DFT results

Q: What does r2SCAN give for GaSb (gallium antimonide) (space group No. 216) (under uniaxial compression along [100], all other stress components relaxed)?
A: The lowest phonon frequency (over a small supercell's wavevectors without the translations, negative if imaginary, at 14% compressive strain) is 1.39 THz.

Q: What does RPBE give for Ni at the coincidence interface of Ru(0001) with N-terminated WC-type TaN(0001) (one solute atom per 1.01 nm², matched at 16:13 surface cells, rotated by 13.9°, TaN strained by 2.2% and 2.2%) (remark: not checked against measurements; an idealized interface, with no sites tried inside the TaN)?
A: The segregation energy from a substitutional site in bulk Ru (negative if bound) (most stable site) is -0.54 eV.

Q: What does r2SCAN give for H interstitial in amorphous Sn-Zn-O (Sn:Zn = 2:1) (q = -1, d(H–Sn) = 1.80 Å, 2.00 Å, d_min(H···O) = 2.37 Å) (remark: a learned potential made the glass; this method's wavenumbers just missed their lab check)?
A: The highest harmonic wavenumber of H is 1700 cm-1 and the Bader charge of H is -0.47 e.

Task: estimate the r2SCAN result for an O atom (bonded to 2 In and 2 Zn; 3.35 Å from the defect) at an O vacancy (charge 0; the missing O was bonded to 2 In and 1 Zn; nearest metals In at 1.6 Å, Zn at 1.6 Å, In at 2.1 Å, Zn at 2.9 Å and Zn at 3.2 Å) in amorphous oxide of In and Zn in the atomic ratio 1:2 (remark: such values missed their lab check; a learned potential made the glass).
Answer: quadrupole coupling C_Q of ¹⁷O -3.58 MHz and field-gradient asymmetry η 0.17